We ran DFT-HSE06 on gamma-tristrontium tungstate and found that its theoretical electronic band gap is 4.64 eV.

We ran Boltzmann equation in r2SCAN on Au₂InGaO₄ (P-3m1) and found that its fraction of the phonon thermal conductivity carried by interband tunneling at room temperature (r2SCAN BTE) is 1.28 %, its lattice thermal conductivity anisotropy ratio κ_max/κ_min at room temperature (BTE, r2SCAN) is 1.81, its lowest directional κL at room temperature (r2SCAN, phonon BTE) is 11.75 W/(m K), its mean phonon Γ/ω at room temperature (r2SCAN BTE) is 1.99 % and its mean κ_lat at room temperature obtained by solving the phonon Boltzmann equation with r2SCAN force constants is 14.91 W/(m K).